Compound, Space group, System, Theory, Result
Nb₂O₅ (niobium oxide), "Pmm2, no. 25", under biaxial strain of +3% in the (001) plane, PET-MAD-S 1.6 (machine-learned potential), "energy relative to the unstrained cell 20.80 meV/atom; mean in-plane stress, positive in tension 8.647 GPa"
BaSnP2O8, C2/m, -1.5% uniaxial strain along [010], MACE-MPA-0 (machine-learned potential), "energy relative to the unstrained cell 1.500 meV/atom; uniaxial stress, positive in tension -2.138 GPa"